Simulation summary

MgAl2B6 (space group P6/mmm), (10-10) surface, 13.6 Å film by hybrid DFT (HSE06) => computed band gap E$_g$ 0.00 eV
Na2HgSe2 (space group I4/mmm) by hybrid DFT (HSE06) => computed band gap E$_g$ 1.96 eV
(11-20) K$_6$AsBi surface (space group P-6m2), 14.9 Å film by hybrid DFT (HSE06) => computed band gap E$_g$ 0.28 eV
EuF3 (space group Pnma) by hybrid DFT (HSE06) => computed band gap E$_g$ 5.01 eV
Pb$_2$HgS$_3$ (space group C2/m) by DFT (LDA) => computed band gap E$_g$ 0.38 eV
Sn$_5$Se$_4$ (space group P2$_1$/c) by hybrid DFT (HSE06) => computed band gap E$_g$ 0.00 eV
LiLaAu$_2$Zn$_2$ (space group C2/m) by hybrid DFT (HSE06) => computed band gap E$_g$ 0.00 eV
Pd$_4$AuIn (space group C2/m) by vdW-DF-C09 => computed band gap E$_g$ 0.00 eV